DFT results

[HSE06-D3(BJ)//r²SCAN+rVV10 with a CCSD(T) cluster correction] β-Si3N4(0001) with NH2 and NH coverages of 6.0 and 6.0 nm⁻², etch step (*N)2(*NH)GeF + HF(g) + H2O(g) → (*N)2GeF2···*NH2 + H2O(g) (HF adding across the Ge-N back bond (to *NH), with H2O as the proton's relay; Ge in place of the reacting Si atom), periodic slab with a lateral area of 1.50 nm² (remark: not checked against measurements): energy of co-adsorption of both molecules prior to reaction (exothermic negative) = -1.09 eV, ΣE(isolated products) − ΣE(isolated reactants) = 0.14 eV, reaction energy from separated reactants to adsorbed products = -0.45 eV, desorption energy E_des of the volatile product = 0.59 eV
[HSE06-D3(BJ)//r²SCAN+rVV10 with a ωB97M-V cluster correction] SiO2 (amorphous, F coverage 4.1 nm⁻²), etch step (*O)SiF3 + CF4(g) → *OCF3 + SiF4(g) (CF4 breaking the last Si-O back bond; once the site has reacted with 1 HF), initial d(Si-F) = 1.56, 1.57, 1.57 Å and d(Si-O) = 1.61 Å at the reacting Si, 1.61 Å bond broken, cell area 1.45 nm² (remark: not checked against measurements; one patch of a glass that a learned potential made; one site of one small amorphous model; the surface is metastable, as it has a lower form): pre-reaction adsorption energy (negative = favorable) = -0.13 eV, ΣE(isolated products) − ΣE(isolated reactants) = 0.09 eV, reaction energy from separated reactants to adsorbed products = -0.21 eV, desorption energy E_des of the volatile product = 0.31 eV
[one-shot HSE06 on r²SCAN+rVV10 orbitals and geometries] t-ZrO2 (101) slab in vacuum (P42/nmc, 5 cation layers), indexing cell: 3.6 × 3.6 × 5.2 Å, supercell: 2×1, surfaces: bare (remark: this method missed its lab check; the k-mesh can miss a band edge): mean bulk-based ionization potential (IP) of the top and bottom surfaces = 8.29 eV
[DFT-HSE06] (In, Nb) co-doped monoclinic HfO2 (P21/c) with 12.5% In and 12.5% Nb on the cation sites, stress-free, Hf24In4Nb4O64 SQS supercell, one configuration (remark: not checked against measurements): calculated bandgap (counting any defect levels) = 4.48 eV
[r²SCAN + a Boltzmann size-effect model] delta-dinickel silicide, monocrystalline with (100) top facet, current flow along [010], zero surface specularity (remark: not checked against measurements; its bulk resistivity comes from a calculation that missed its lab check): electrical resistivity as a 5 nm thin film at 295 K = 29.3 μΩ-cm, electrical resistivity as a 10 nm thin film at 295 K = 23.0 μΩ-cm, electrical resistivity as a 20 nm thin film at 295 K = 19.7 μΩ-cm
[LC-ωPBE-D3(BJ)/SMD//B3LYP-D4 with no outer waters and a literature proton hydration energy] the aqueous equilibrium [Cr(C3H4N2)(H2O)5]³⁺ ⇌ [Cr(C3H4N2)(OH)(H2O)4]²⁺ + H⁺, ligand, in any protonation state: pyrazole (remark: the same calculation in ωB97M-V/SMD missed its lab check; the method's mean absolute error on like measurements is 4.1 log units): pKa value at 25 °C = -2.6
[ωB97M-V/SMD//B3LYP-D4 with no outer waters] the aqueous half-reaction [Cr(OH)3(H2O)3] + H⁺ + e⁻ ⇌ [Cr(OH)2(H2O)3] + H2O (remark: this method missed its lab check; the method's mean absolute error on like measurements is 0.49 V): standard half-cell reduction potential versus SHE = -0.32 V
[rev-vdW-DF2] Cu2O (Pn-3m): top of the phonon spectrum, neglecting LO/TO splitting = 625 cm⁻¹, zero-point vibrational energy = 0.049 eV/atom, lattice vibrational entropy at T = 298 K per mol of formula units = 96.8 J/(mol K)
[HSE06 (partly with r²SCAN force constants) + T-matrix and Boltzmann transport] B1 magnesium oxide, As_O, charge state -1, free-carrier scattering neglected, defect concentration 1 × 10²⁰ cm⁻³ (remark: the same calculation in r2SCAN missed its lab check on dopants that give free carriers; the defect's scattering is probably a little low): lattice thermal conductivity (LTC) at T = 200 K = 51.8 W m-1 K-1, lattice thermal conductivity (LTC) at T = 400 K = 28.2 W m-1 K-1, lattice thermal conductivity (LTC) at T = 600 K = 19.4 W m-1 K-1
[PBE0-D3(BJ)//ωB97X-D3(BJ)] F⁻ production by DEA to gas-phase RuF(OH) with Ru(OH) as the neutral fragment (remark: not checked against measurements): 0 K thermochemical limit for the reaction = 1.86 eV
[DFT-r2SCAN] interstitial H in amorphous In-Ga-Zn oxide (In:Ga:Zn = 1:3:2), charge +1, as a hydroxyl whose O is bonded to Ga at 1.99 Å, Ga at 2.00 Å, In at 2.44 Å, with the next O 2.67 Å from H (remark: a learned potential made the glass; this method's wavenumbers just missed their lab check): harmonic wavenumber of the O–H stretching mode = 3691 cm⁻¹, R_O-H = 0.970 Å, q_Bader(H) = 0.59 e
[RPBE//rev-vdW-DF2] bond scission of adsorbed CH3CH(CH3)NC(CH2)NCH(CH3)CH3 that gives CH3CH(CH3)NCCH2* and CH3CH(CH3)N* on the Si-terminated (111) surface of CoSi2: E_TS − E_IS, with the adsorbed reactant as initial state = 0.72 eV
[PBE0-D3(BJ)//ωB97X-D3(BJ)] gas-phase conversion of SiCl(CH3)3 to SiCl(CH3)2(OCHO) via protonolysis by HCOOH with release of CH4: ΔH_rxn at 298 K = -90.1 kJ mol⁻¹
[optB88-vdW//r²SCAN+rVV10] bare Cu(111) surface, reaction HfCpCl3 → Hf(C5H5)Cl2* + Cl* (HfCpCl3 = trichloro(cyclopentadienyl)hafnium) at a full inhibitor layer of acetylacetone (enol) (bound by Hacac → C5H7O2* + ½ H2; 2.7 per nm²), less one molecule per cell,, lateral cell area: 1.48 nm² (remark: not checked against measurements; the inhibitors move aside, over an unknown barrier): transition-state level, with the zero of energy at the separated reactants = -0.77 eV, activation energy E_a referenced to the adsorbed state = 0.10 eV, inhibitor-induced shift in transition-state energy (inhibited minus uninhibited surface, each at its best site) = -0.13 eV, energy of the adsorbed products relative to the separated reactants = -0.92 eV
[rev-vdW-DF2//r²SCAN+rVV10] Ru(EtCp)2 adsorbed on Si0.5Ge0.5(100), with OH on each dimer's Si and H on its Ge, on alternate sides of the row, non-dissociative adsorption, θ = 0.82 nm⁻² (remark: not checked against measurements; one random arrangement of the alloy): adsorption energy, defined as E(adsorbate/surface) − E(surface) − E(free adsorbate) = -0.87 eV
[r²SCAN+rVV10] bare Ru(0001) surface, reaction HfCpCl3 → C5H4Cl3Hf* + H* (by C-H scission; HfCpCl3 = trichloro(cyclopentadienyl)hafnium) at a full inhibitor layer of acetic acid (bound by AcOH → C2H3O2* + ½ H2; 7.6 per nm²), lateral cell area: 1.57 nm² (remark: not checked against measurements; a surface atom is drawn up, over an unknown barrier; from a constrained structure, not a true saddle; the inhibitors move aside, over an unknown barrier): transition-state level, with the zero of energy at the separated reactants = 6.08 eV, activation energy E_a referenced to the adsorbed state = 6.54 eV, inhibitor-induced shift in transition-state energy (inhibited minus uninhibited surface, each at its best site) = 8.60 eV